Calculated properties

Calculations on Al(acac) adsorbed on Al/Cu-terminated θ-CuAl2(101) (acac: acetylacetonate) with rev-vdW-DF2 yield a longest Al–O bond in the adsorbed species of 1.83 Å and a longest C–O bond in the adsorbed species of 1.52 Å.